elementary step CH3OH* → CH3O* + H* on Cl-covered Rh(211) with 5.6 preadsorbed Cl atoms per nm², periodic surface cell of 1.07 square nanometres by harmonic transition-state theory on optB88-vdW//rev-vdW-DF2 (remark: the same calculation in rev-vdW-DF2 missed its lab check on clean surfaces' barriers) => decadic logarithm of the forward rate coefficient in s⁻¹ at 200 °C 4.3, decadic logarithm of the forward rate coefficient in s⁻¹ at 300 °C 5.8, decadic logarithm of the forward rate coefficient in s⁻¹ at 400 °C 6.8, common logarithm of the rate constant of the back reaction in s⁻¹ per site, at 300 °C and unit coverages 8.5
reaction HCOOH* → HCO* + OH* on Ru(10-15) precovered with 2.2 tmm per nm², 1.35 nm² cell, tmm: trimethylenemethane by harmonic transition-state theory on optB88-vdW//rev-vdW-DF2 (remark: the same calculation in rev-vdW-DF2 missed its lab check on clean surfaces' barriers; the layer rearranges into a lower form than its reference; an adsorbed state may be short-lived; the layer has a lower arrangement that the search missed; counts from the reactant's rearranged layer; the search may have missed a lower arrangement of the layer) => decadic logarithm of the forward rate coefficient in s⁻¹ at 200 °C 9.0, decadic logarithm of the forward rate coefficient in s⁻¹ at 300 °C 9.8, decadic logarithm of the forward rate coefficient in s⁻¹ at 400 °C 10.3
the reaction Hf(NH2)CpCl* → Hf(NH2)Cl* + (Cp)* on Hf/N-terminated HfN(100) by harmonic transition-state theory on optB88-vdW//rev-vdW-DF2 (remark: the same calculation in rev-vdW-DF2 missed its lab check on barriers; a much lower path may exist) => decadic logarithm of the forward rate coefficient in s⁻¹ at 200 °C 0.0, decadic logarithm of the forward rate coefficient in s⁻¹ at 300 °C 2.3, decadic logarithm of the forward rate coefficient in s⁻¹ at 400 °C 3.9, common logarithm of the rate constant of the back reaction in s⁻¹ per site, at 300 °C and unit coverages 4.0
dissociation of adsorbed SiH3Cl to adsorbed SiH2Cl and H on Sc/Si-terminated ScSi(010) (unit cell with c < a < b) by harmonic transition-state theory on r2SCAN+rVV10//rev-vdW-DF2 (remark: the same calculation in rev-vdW-DF2 missed its lab check on barriers; a lower path, on which other bonds change too, may exist; it probably has a faster way to split; only an estimate, as no saddle converged) => decadic logarithm of the forward rate coefficient in s⁻¹ at 200 °C 8.4, decadic logarithm of the forward rate coefficient in s⁻¹ at 300 °C 9.2, decadic logarithm of the forward rate coefficient in s⁻¹ at 400 °C 9.7, common logarithm of the rate constant of the back reaction in s⁻¹ per site, at 300 °C and unit coverages 4.0, log10 of the reactive sticking probability at 300 °C 0.0
reaction Ru(EtCp)2* → Ru(cyclo[C(CHCH3)CHCHCHCH])(EtCp)* + H* on Al-terminated RuAl(100) precovered with 1.9 (EtCp) per nm², periodic surface cell of 1.61 square nanometres by harmonic transition-state theory on rev-vdW-DF2 (remark: this method missed its lab check on clean surfaces' barriers; the layer has a lower arrangement that the search missed; the layer rearranges into a higher form than its reference, and a lower one may exist; the search may have missed a lower arrangement of the layer; may be too fast, as any rise to the separated fragments isn't counted) => decadic logarithm of the forward rate coefficient in s⁻¹ at 200 °C -3.9, decadic logarithm of the forward rate coefficient in s⁻¹ at 300 °C -1.1, decadic logarithm of the forward rate coefficient in s⁻¹ at 400 °C 0.9, decadic logarithm of the reactive sticking coefficient at 300 °C in the absence of blocking by the layer -11.3
the reaction CH3C(CH2)NC(CH2)NC(CH2)CH3* → CH3C(CH)NC(CH2)NC(CH2)CH3* + H* on Al/Cu-terminated η2-CuAl(001) (axes b < c < a) by harmonic transition-state theory on rev-vdW-DF2 (remark: this method missed its lab check on barriers) => decadic logarithm of the forward rate coefficient in s⁻¹ at 200 °C 4.1, decadic logarithm of the forward rate coefficient in s⁻¹ at 300 °C 5.7, decadic logarithm of the forward rate coefficient in s⁻¹ at 400 °C 6.9, common logarithm of the rate constant of the back reaction in s⁻¹ per site, at 300 °C and unit coverages 4.7
dissociation of adsorbed SiI2OCH3 into adsorbed CH3O and SiI2 on Si-terminated ZrSi2(021) (lattice parameters c < a < b) by harmonic transition-state theory on RPBE//rev-vdW-DF2 (remark: a lower path, on which other bonds change too, may exist) => decadic logarithm of the forward rate coefficient in s⁻¹ at 200 °C 2.3, decadic logarithm of the forward rate coefficient in s⁻¹ at 300 °C 4.1, decadic logarithm of the forward rate coefficient in s⁻¹ at 400 °C 5.5, common logarithm of the rate constant of the back reaction in s⁻¹ per site, at 300 °C and unit coverages 0.6
elementary step CH3* + * → CH2* + H* on Ni2Al3(10-11) with Al termination by harmonic transition-state theory on optB88-vdW//rev-vdW-DF2 (remark: the same calculation in rev-vdW-DF2 missed its lab check on barriers) => decadic logarithm of the forward rate coefficient in s⁻¹ at 200 °C -2.2, decadic logarithm of the forward rate coefficient in s⁻¹ at 300 °C 0.3, decadic logarithm of the forward rate coefficient in s⁻¹ at 400 °C 2.1, common logarithm of the rate constant of the back reaction in s⁻¹ per site, at 300 °C and unit coverages -0.4
the reaction Ir(hfac)(CO)2* → Ir(hfac)(CO)* + CO* on Ir(111) precovered with 6.2 CH3 per nm², 1.61 nm² cell, hfac: hexafluoroacetylacetonate by harmonic transition-state theory on r2SCAN+rVV10//rev-vdW-DF2 (remark: the same calculation in rev-vdW-DF2 missed its lab check on clean surfaces' barriers; may be too fast, as any rise to the separated fragments isn't counted) => decadic logarithm of the forward rate coefficient in s⁻¹ at 200 °C 10.0, decadic logarithm of the forward rate coefficient in s⁻¹ at 300 °C 10.5, decadic logarithm of the forward rate coefficient in s⁻¹ at 400 °C 10.9, decadic logarithm of the reactive sticking coefficient at 300 °C in the absence of blocking by the layer 0.0
elementary step SiI2OH* → SiI2* + OH* over the Si termination of hexagonal MoSi2(10-11) by harmonic transition-state theory on r2SCAN+rVV10//rev-vdW-DF2 (remark: the same calculation in rev-vdW-DF2 missed its lab check on barriers) => decadic logarithm of the forward rate coefficient in s⁻¹ at 200 °C 11.4, decadic logarithm of the forward rate coefficient in s⁻¹ at 300 °C 11.7, decadic logarithm of the forward rate coefficient in s⁻¹ at 400 °C 11.9
the reaction CH3CHNCH3* → CH3CNCH3* + H* on Ni/Si-terminated NiSi(010) (axes b < a < c) by harmonic transition-state theory on optB88-vdW//rev-vdW-DF2 (remark: the same calculation in rev-vdW-DF2 missed its lab check on barriers) => decadic logarithm of the forward rate coefficient in s⁻¹ at 200 °C 7.0, decadic logarithm of the forward rate coefficient in s⁻¹ at 300 °C 8.2, decadic logarithm of the forward rate coefficient in s⁻¹ at 400 °C 9.0, common logarithm of the rate constant of the back reaction in s⁻¹ per site, at 300 °C and unit coverages 6.4, log10 of the reactive sticking probability at 300 °C 0.0
the reaction HCN* → CH* + N* on Pt(111) by harmonic transition-state theory on optB88-vdW//rev-vdW-DF2 (remark: the same calculation in rev-vdW-DF2 missed its lab check on barriers) => decadic logarithm of the forward rate coefficient in s⁻¹ at 200 °C -3.9, decadic logarithm of the forward rate coefficient in s⁻¹ at 300 °C -1.0, decadic logarithm of the forward rate coefficient in s⁻¹ at 400 °C 1.0, common logarithm of the rate constant of the back reaction in s⁻¹ per site, at 300 °C and unit coverages -3.6, log10 of the reactive sticking probability at 300 °C -8.6
the reaction TiCpCl3* → TiCl3* + (Cp)* on Al-terminated Al3Ti(110) precovered with 5.0 C2H5 per nm², 1.4 nm² cell by harmonic transition-state theory on rev-vdW-DF2 (remark: this method missed its lab check on clean surfaces' barriers; the program warned about an electronic state; the layer rearranges into a higher form than its reference, and a lower one may exist; a lower path, on which other bonds change too, may exist; may be too fast, as any rise to the separated fragments isn't counted) => decadic logarithm of the forward rate coefficient in s⁻¹ at 200 °C -25.6, decadic logarithm of the forward rate coefficient in s⁻¹ at 300 °C -18.8, decadic logarithm of the forward rate coefficient in s⁻¹ at 400 °C -13.9, decadic logarithm of the reactive sticking coefficient at 300 °C in the absence of blocking by the layer -32.4
reaction Cu(cod)* → Cu(cyclo[CH2CH2CHCHCH2CHCHCH])* + H* on Al/Cu-terminated θ-CuAl2(101), cod: 1,5-cyclooctadiene by harmonic transition-state theory on RPBE//rev-vdW-DF2 => decadic logarithm of the forward rate coefficient in s⁻¹ at 200 °C 0.4, decadic logarithm of the forward rate coefficient in s⁻¹ at 300 °C 2.4, decadic logarithm of the forward rate coefficient in s⁻¹ at 400 °C 3.8, common logarithm of the rate constant of the back reaction in s⁻¹ per site, at 300 °C and unit coverages 4.0
dissociation of adsorbed SiH2I2 into adsorbed SiH2I and I on the Br-covered, Si-terminated Mo3Si(110) surface (7.4 Br nm⁻²), periodic surface cell of 1.35 square nanometres by harmonic transition-state theory on rev-vdW-DF2 (remark: this method missed its lab check on clean surfaces' barriers; the layer rearranges into a higher form than its reference, and a lower one may exist) => decadic logarithm of the forward rate coefficient in s⁻¹ at 200 °C -4.7, decadic logarithm of the forward rate coefficient in s⁻¹ at 300 °C -1.7, decadic logarithm of the forward rate coefficient in s⁻¹ at 400 °C 0.4, common logarithm of the rate constant of the back reaction in s⁻¹ per site, at 300 °C and unit coverages 7.6
SiH4* dissociation to SiH3* + H* on the (111) face of Si-terminated CoSi2 carrying 1.3 ⁱPr-amd per nm², 1.49 nm² cell, iPr-amd: N,N'-diisopropylacetamidinate by harmonic transition-state theory on optB88-vdW//rev-vdW-DF2 (remark: the same calculation in rev-vdW-DF2 missed its lab check on clean surfaces' barriers) => decadic logarithm of the forward rate coefficient in s⁻¹ at 200 °C 3.7, decadic logarithm of the forward rate coefficient in s⁻¹ at 300 °C 5.1, decadic logarithm of the forward rate coefficient in s⁻¹ at 400 °C 6.0, common logarithm of the rate constant of the back reaction in s⁻¹ per site, at 300 °C and unit coverages 1.7, decadic logarithm of the reactive sticking coefficient at 300 °C in the absence of blocking by the layer -6.0
Si2Cl6* → SiCl2SiCl3* + Cl* on Si-terminated PtSi(011) (b < a < c) with 15.8 Si nm⁻² preadsorbed, periodic surface cell of 1.58 square nanometres by harmonic transition-state theory on RPBE//rev-vdW-DF2 (remark: the search may have missed a lower arrangement of the layer; DFT didn't follow the whole path; may be too fast, as any rise to the separated fragments isn't counted; the reactant is unbound in this method, so this means little) => decadic logarithm of the forward rate coefficient in s⁻¹ at 200 °C 3.5, decadic logarithm of the forward rate coefficient in s⁻¹ at 300 °C 5.0, decadic logarithm of the forward rate coefficient in s⁻¹ at 400 °C 6.1
the reaction Al(CH3)3Cl* + ZrCl3* → Al(CH3)2Cl* + Zr(CH3)Cl3* on Al-terminated D023-ZrAl3(110) by harmonic transition-state theory on r2SCAN+rVV10//rev-vdW-DF2 (remark: the same calculation in rev-vdW-DF2 missed its lab check on barriers; the path's real top is probably higher; only an estimate, as no saddle converged) => log10 of the forward rate constant in s⁻¹ at 200 °C, per site at unit coverages 11.2, log10 of the forward rate constant in s⁻¹ at 300 °C, per site at unit coverages 11.4, log10 of the forward rate constant in s⁻¹ at 400 °C, per site at unit coverages 11.6, common logarithm of the rate constant of the back reaction in s⁻¹ per site, at 300 °C and unit coverages 1.3
the reaction Al(N(CH3)2)Cl* → AlCl* + N(CH3)2* on Al-terminated NiAl(100) by harmonic transition-state theory on rev-vdW-DF2 (remark: this method missed its lab check on barriers) => decadic logarithm of the forward rate coefficient in s⁻¹ at 200 °C 4.9, decadic logarithm of the forward rate coefficient in s⁻¹ at 300 °C 6.4, decadic logarithm of the forward rate coefficient in s⁻¹ at 400 °C 7.5, common logarithm of the rate constant of the back reaction in s⁻¹ per site, at 300 °C and unit coverages 4.7
SiH3N(CH3)2* → SiH2N(CH3)2* + H* on CoSi(100) (Co/Si-terminated) with 0.6 nm⁻² of preadsorbed 1,4-diisopropyl-1,4-diazabutadiene, 1.56 nm² cell, iPr-dad: 1,4-diisopropyl-1,4-diazabutadiene by harmonic transition-state theory on rev-vdW-DF2 (remark: this method missed its lab check on clean surfaces' barriers; it may split as it lands; may be too fast, as any rise to the separated fragments isn't counted) => decadic logarithm of the forward rate coefficient in s⁻¹ at 200 °C 12.8, decadic logarithm of the forward rate coefficient in s⁻¹ at 300 °C 12.9, decadic logarithm of the forward rate coefficient in s⁻¹ at 400 °C 13.0
the reaction SiH2Cl2* → SiHCl2* + H* on Ru/Si-terminated CsCl-type RuSi(110) precovered with 16.5 Ru per nm², 0.97 nm² cell by harmonic transition-state theory on optB88-vdW//rev-vdW-DF2 (remark: the same calculation in rev-vdW-DF2 missed its lab check on clean surfaces' barriers; the program warned about an electronic state; an adsorbed state may be short-lived; it may split as it lands; the surface itself rearranges; no saddle was found on the path; further bonds break past the saddle) => decadic logarithm of the forward rate coefficient in s⁻¹ at 200 °C 12.5, decadic logarithm of the forward rate coefficient in s⁻¹ at 300 °C 12.8, decadic logarithm of the forward rate coefficient in s⁻¹ at 400 °C 12.9
elementary step MoO2F2* → MoOF2* + O* on Zn-covered Mo(110) with 14.3 preadsorbed Zn atoms per nm², periodic surface cell of 1.12 square nanometres by harmonic transition-state theory on r2SCAN+rVV10//rev-vdW-DF2 (remark: the same calculation in rev-vdW-DF2 missed its lab check on clean surfaces' barriers; the barrier may be too high, as the path starts above the reactants' lowest state; may be too fast, as any rise to the separated fragments isn't counted) => decadic logarithm of the forward rate coefficient in s⁻¹ at 200 °C -4.6, decadic logarithm of the forward rate coefficient in s⁻¹ at 300 °C -1.5, decadic logarithm of the forward rate coefficient in s⁻¹ at 400 °C 0.7, log10 of the reactive sticking probability at 300 °C -4.5
step with initial state cyclo[CCHCHCHCHCH]* and final state CHCHCHCHCCH* on Cu (111) by harmonic transition-state theory on rev-vdW-DF2 (remark: this method missed its lab check on barriers) => decadic logarithm of the forward rate coefficient in s⁻¹ at 200 °C -12.5, decadic logarithm of the forward rate coefficient in s⁻¹ at 300 °C -8.0, decadic logarithm of the forward rate coefficient in s⁻¹ at 400 °C -4.9, lg(k_rev/s⁻¹) at 300 °C 5.5